Task: estimate the SOGGA11 result for Hg3BeS4 (space group Amm2).
Answer: theoretical lowest direct band-gap energy E_dir 0.990 eV

Task: estimate the r2SCAN meta-GGA result for Cd3Zn3S2Se4 (space group P3m1).
Answer: theoretical lowest direct band-gap energy E_dir 1.262 eV

Q: What does LAK give for MgGeS3 (space group Pnma)?
A: The theoretical lowest direct band-gap energy E_dir is 0.890 eV.

Task: estimate the LC-ωPBE result for C48H20Cl4 (space group P-1) (at 4 GPa).
Answer: theoretical lowest direct band-gap energy E_dir 6.544 eV

Task: estimate the HSE06+D3(BJ) result for C12H12S4 (space group P21/c).
Answer: theoretical lowest direct band-gap energy E_dir 2.422 eV

Q: What does DFT (PBEsol) give for MgScNO (space group Pbcm) (at 1.5 GPa)?
A: The theoretical lowest direct band-gap energy E_dir is 1.447 eV.

Q: What does HSE06 hybrid DFT give for cadmoselite (CdSe) (+2.25% shear strain between [0001] and [11-20])?
A: The theoretical lowest direct band-gap energy E_dir is 1.503 eV, the directionally averaged hole effective mass (harmonic mean) is 0.300 m_0, the energy difference ΔE with respect to the unstrained lattice is 0.641 meV atom⁻¹ and the tangential stress is 0.315 GPa.
In experiments on unstrained CdSe (P63mc), the hole mass is 0.6 m_e (density-of-states). In experiments on unstrained CdSe (α, P63mc), the band gap is 1.74 eV (298 K).

Task: estimate the DFT (PBEsol) result for LuSc3C3 (space group Cc).
Answer: theoretical lowest direct band-gap energy E_dir 0.209 eV